crystal, symmetry, system, functional, work function [eV]
YScB4, P6/mmm, (11-24) surface, DFT (r2SCAN), 3.31
rubidium indium arsenide Rb3In2As2, No. 71, (001) face, r2SCAN+rVV10, 1.54
PbZr2O2, I4/mmm, (103) surface, DFT (r2SCAN), 3.81
Fe6AlGe, P4/mmm, (111) surface, DFT (r2SCAN), 4.31
strontium yttrium telluride Sr2Y3Te6, No. 12, (110) face, r2SCAN+rVV10, 2.87
hafnium zirconium nitride HfZrN2, No. 166, (10-14) face, DFT (PBEsol), 2.33
Hf2Ta2Al3 intermetallic, No. 191, (11-21) face, DFT (r2SCAN), 4.24
Sc3Zr2In3, P63/mcm, (10-12) surface, DFT (r2SCAN), 3.96